First-principles data

When Ga₄AlBN₄BiSb (#8) is calculated with vdW-DF3-opt2 (remark: doubtful: it includes the strain energy of another functional's geometry), the enthalpy of mixing ΔH_mix from the Cm end members Ga₄AlBN₄Sb₂ and Ga₄AlBN₄Bi₂ is 19.46 meV/atom.